* TiGe3O8 (space group C2/m, no. 12), O-site N (NO) (site 2 of 3), 12.5% N substitution: PBE+U total magnetization of the cell 1 μ_B, largest atomic spin magnetic moment 0.584 μ_B
* fcc NiH, (0 0 1) slab, film thickness 5.6 Å: BLYP surface formation energy 0.98 J/m2
* HfSiC2 (space group P3m1), P substituting for C (next to 1 Hf and 3 Si), 1 in 18: MACE-MPA-0 (machine-learned potential) (remark: doubtful: it relaxed to a cell whose proportions differ from the given one's by over 8%) substitution energy -1.09 eV
* Mg3ZnSO3 (space group Amm2): GGA-PBEsol (remark: doubtful: the cell and its end members may not have kept one structure) alloy formation enthalpy from the Cmmm parent compounds Mg3ZnO4 and Mg3ZnS4 190.8 meV atom⁻¹
* Al5P4As (space group R3m, no. 160): PET-OMat-S (machine-learned potential) (remark: without LO-TO splitting) highest Γ-point phonon frequency 462 cm-1
* ZrTiN2 (space group P-6m2, no. 187), Zr-site Ta (TaZr), 11.1% Ta substitution: rev-vdW-DF2 average DOS within approximately ±0.4 eV of the Fermi level 0.341 states/eV per atom
* SiGe2N4 (space group P21/m, no. 11): WC (remark: doubtful: it includes the strain energy of another functional's geometry) ΔEf -0.56 eV per atom
* zinc-blende CuCl, (1 1 0) slab, film thickness 7.5 Å: r2SCAN+D3(BJ) (remark: doubtful: it includes the strain energy of another functional's geometry) surface formation energy 0.22 J/m2